| formula | space group | theory | remark | energy of formation [eV/atom] |
|---|---|---|---|---|
| MoReS$_{4}$ | Cm, #8 | PBE+D3(BJ) | - | -0.71 |
| SnPt$_{2}$S$_{3}$Se$_{3}$ | Cm, #8 | LDA | - | -0.48 |
| MgCdZn$_{3}$S$_{5}$ | R3m, #160 | revPBE+D3(BJ) | doubtful: it includes the strain energy of another functional's geometry | -0.95 |
| ZrGe$_{2}$SiO$_{8}$ | Pmmm, #47 | AM05 | - | -2.15 |
| Pt$_{2}$GeSi | P2$_{1}$/m, #11 | GGA-PBE | doubtful: it includes the strain energy of another functional's geometry | -0.56 |
| Ba$_{2}$ZnAsBi | Ima2, #46 | PET-OMat-S (machine-learned potential) | - | -0.81 |
| GeScBiTe4 | I-4m2 | PET-OMAD-S (machine-learned potential) | - | -0.41 |
| Cs$_{2}$CdSe$_{2}$O$_{6}$ | R$\bar{3}$m, #166 | LDA | doubtful: it includes the strain energy of another functional's geometry | -1.50 |